Formula & Symmetry & Functional & Result & measured \\
\hline
P$_2$O$_2$F$_4$ & P2$_1$/m, no. 11 & r2SCAN+D4 & crystallographic density D$_x$ 2.33 g/cm³; energy relative to competing phases 48 meV/atom & - \\
YPt5 & P6/mmm & r2SCAN meta-GGA & crystallographic density D$_x$ 16.33 g/cm³; cohesive energy E$_c$ 6.16 eV atom⁻¹; Fermi-level density of states 0.657 per eV per atom & - \\
K$_2$SnSe$_3$ & C2/m, no. 12 & r2SCAN meta-GGA & crystallographic density D$_x$ 3.47 g/cm³; energy relative to competing phases 11 meV/atom; cohesive energy E$_c$ 3.13 eV atom⁻¹ & K2SnSe3 (triclinic, P-1): density = 3.53 g/cm³ (single crystal, calculated from X-ray cell) \\
BaSiO$_3$ & I$\bar{4}$, no. 82 & r2SCAN meta-GGA & crystallographic density D$_x$ 4.27 g/cm³; energy relative to competing phases 135 meV/atom; cohesive energy E$_c$ 6.15 eV atom⁻¹ & BaSiO3 (P212121): density = 4.4 g/cm³ \\
U5N4S & R-3m & r2SCAN meta-GGA & crystallographic density D$_x$ 13.35 g/cm³; energy relative to competing phases 39 meV/atom; cohesive energy E$_c$ 6.47 eV atom⁻¹; Fermi-level density of states 0.67 per eV per atom & - \\
Cs$_2$RbMn$_2$F$_9$ & C2, no. 5 & r2SCAN+U+rVV10 & crystallographic density D$_x$ 4.37 g/cm³ & - \\
FeVF$_8$ & P2$_1$, no. 4 & r2SCAN+U & crystallographic density D$_x$ 3.07 g/cm³; energy relative to competing phases 7 meV/atom & - \\
Pb$_2$AlBr$_7$ & P1, no. 1 & r2SCAN meta-GGA & crystallographic density D$_x$ 4.45 g/cm³; energy relative to competing phases 30 meV/atom; cohesive energy E$_c$ 2.99 eV atom⁻¹ & - \\